First-principles data

V_O defect in the interface region of a-Al₂O₃ on a-SiO₂ (depth in a-Al₂O₃ = 2.6 Å, relative to interface 1) was studied in r²SCAN (remark: one site in one model; shallow levels aren't counted; includes a wider rearrangement of the stack; a lower structure may be missing), where its stable charge state at the VBM of amorphous Al₂O₃ equals 2 e and its q(E_F = E_CBM), a-Al₂O₃ equals -2 e.
Within HSE, the complex formed by a silicon-on-nitrogen antisite defect and a silicon-on-nitrogen antisite defect in beta-silicon nitride (charge -1, spin 1/2, on the N site with 3 Si at a mean 1.73 Å and the N site with 3 Si at a mean 1.73 Å, about C1 symmetry, nucleus: N with 3 Si at 1.69 to 1.77 Å, 1.77 Å from the atom with the most spin) (remark: this charge is never the stable one) is found to have a ¹⁴N principal hyperfine coupling constant (smallest in magnitude) of 33.0 MHz, an intermediate-magnitude principal value of the ¹⁴N hyperfine tensor of 33.6 MHz, a largest-magnitude principal component of the nitrogen-14 hyperfine interaction of 49.6 MHz and a core-polarization contribution to the ¹⁴N isotropic hyperfine coupling constant of -4.57 MHz.
A recoiling Te atom in Sb2Te3 (tetradymite structure, bonded to 6 Sb, 140-atom cell at 0 K, at r2SCAN+rVV10's lattice, kicked about 3° off [11-20], 45° from pointing at a bonded neighbour, on a line that passes 0.2 Å from the Te atom 4.3 Å ahead, one trajectory after a recoil of 22.6 eV) was studied in r²SCAN molecular dynamics, where its displacement of the primary knock-on atom from its lattice site at 78.05 fs equals 2.70 Å, its displacement of the primary knock-on atom from its lattice site at 116.8 fs equals 2.79 Å, its displacement of the primary knock-on atom from its lattice site at 177.56 fs equals 2.96 Å, its displacement of the primary knock-on atom from its lattice site at 267.11 fs equals 3.09 Å, its displacement of the primary knock-on atom from its lattice site at 394.61 fs equals 3.40 Å and its displacement of the primary knock-on atom from its lattice site at 589.61 fs equals 4.03 Å.
Within r²SCAN+rVV10, Zr(NMe2)4 adsorbed on Si0.5Ge0.5(100)-(2×1), with one Cl on each dimer atom (molecular adsorption, coverage 0.82 nm⁻²) (remark: the gap nearly closes, so it's sensitive to the cell and method; one random arrangement of the alloy; at best metastable, as a reacted form is lower in r2SCAN+rVV10) is found to have a distortion energy of the surface on adsorption of 0.01 eV, a ΔE_def of the adsorbate of 0.01 eV, an interaction term of the adsorption energy, with adsorbate and surface in their deformed geometries of -0.64 eV and a non-local dispersion part of the adsorption energy of -0.47 eV.
Within HSE06-D3(BJ)//r²SCAN+rVV10, the etch step (*Ge)2(*GeH)Ge(OH) + HCl(g) → (*Ge)2GeCl(OH) + *GeH2 (HCl breaking the Ge-Ge dimer bond) on germanium (100)-(2×1) surface whose dimers each carry one OH and one H, with OH always on the same side of the row (at the Ge that loses its 2.51 Å bond, starting from O at 1.80 Å and Ge at 2.44, 2.45, 2.51 Å, 1.28 nm² surface cell) (remark: r2SCAN+rVV10 missed its lab check on barriers; a higher saddle may lie on the way; a lower path may exist) is found to have a barrier height relative to the separated reactants of 1.02 eV and an activation energy of the reverse reaction of 1.69 eV.
Within rev-vdW-DF2, TiCpCl adsorbed on Si/Ti-terminated C54-TiSi2(131) (axes a < b < c) is found to have a net Bader charge of the adsorbate of 0.12 e, a ΔΦ upon adsorption (1 adsorbate per 1.11 nm²) of -0.35 eV and an ω_max of the adsorbate (harmonic) of 3154 cm-1.
Within r²SCAN ΔSCF, Ge on Si's site next to O on C's site in 4H-SiC [P63mc] (4H polytype, charge +2, on the C site with 4 Si at 1.88 to 1.90 Å and the Si site with 4 C at 1.89 to 1.90 Å, atom: Ge with 3 C at 1.90 Å and 1 O at 2.24 Å, part of the defect) (remark: such values missed their lab check) is found to have a Ge 2p BE shift referenced to the germanium-on-silicon defect with charge 0 of 1.72 eV, an initial-state component of the Ge 2p XPS chemical shift, referenced to germanium substituting for silicon in the 0 charge state of 1.73 eV and a core-hole screening contribution to the Ge 2p binding-energy shift with respect to substitutional Ge_Si with charge 0 of -0.01 eV.
Within r²SCAN+rVV10, the ligand transfer F* + HCl → Cl* + HF, which hands Cl to a top Y atom (originally bonded to 8 F) on YF₃(010) slab (1.66 nm² surface cell) is found to have a Cl-Y separation at the saddle point (bond formed in the reaction) of 3.81 Å, a H-F separation at the saddle point (bond formed in the reaction) of 1.08 Å, a hydrogen-chlorine distance in the transition-state geometry, for the bond that breaks of 1.59 Å, a fluorine-yttrium distance in the transition-state geometry, for the bond that breaks of 3.74 Å and a lower bound on the imaginary frequency of the transition state of 60 cm-1.
A tin-for-zirconium substitution in monoclinic zirconia [P2₁/c] was studied in DD-RSH-CAM (remark: a further charge may be stable), where its highest thermodynamically stable charge state equals 0.00 e and its q_min (lowest stable charge state) equals -2 e.
Within r²SCAN on HSE06 geometries, the complex formed by a scandium-for-gallium substitution and a calcium-for-gallium substitution in GaN (gallium nitride) (charge 0, spin 1/2, about C1 symmetry, nucleus: Ga with 4 N at 1.92 to 1.96 Å, 1.96 Å from the atom with the most spin, the higher in isotropic coupling's size of 2 such) (remark: the isotropic part lacks core polarization; in a test radical the isotropic part was over 25% off the all-electron value) is found to have a ⁶⁹Ga isotropic hyperfine coupling of -90.2 MHz and an axial hyperfine coupling constant b of ⁶⁹Ga (with A∥ = a + 2b) of 2.09 MHz.
Within HSE06-D3(BJ) on r²SCAN+rVV10 geometries, an Te/Te-interfaced GaSe-type In₂SeTe bilayer, atomic planes Se-In-In-Te-Te-In-In-Se from the bottom, sliding AbbA BccB to AbbA CaaC (anion positions in capital letters, lowest atomic plane first) (remark: not checked against measurements) is found to have a Δ(V_vac,top − V_vac,bottom) of 56.5 mV and a switchable out-of-plane polarization P_2D (half the absolute change in dipole per area) of 0.250 pC/m.
Within HISS, an O vacancy with added F near the interface of Al₂O₃ on cation-terminated In₀.₅Ga₀.₅As(001) (d = 0.1 Å into In₀.₅Ga₀.₅As, measured from interface 1 (Al₂O₃ on the upper, cation-terminated (001) face of In₀.₅Ga₀.₅As)) (remark: one site in one model; includes a wider rearrangement of the stack; not checked against measurements) is found to have a binding energy with respect to atomic F (positive = exothermic binding), q = +1 → +1 of 5.48 eV, a binding energy with respect to atomic F (positive = exothermic binding), q = 0 → 0 of 3.78 eV, a binding energy with respect to atomic F (positive = exothermic binding), q = -1 → -1 of 5.94 eV, an E_bind(F) (relative to the isolated atom, ε_F at the VBM of In₀.₅Ga₀.₅As, positive if exothermic) of 5.21 eV, an E_b vs. free F atom (E_F = E_v + E_g/2 in In₀.₅Ga₀.₅As, > 0 if bound) of 4.79 eV and a F removal energy referenced to the free atom at E_F = E_v + E_g of In₀.₅Ga₀.₅As (positive if bound) of 4.37 eV.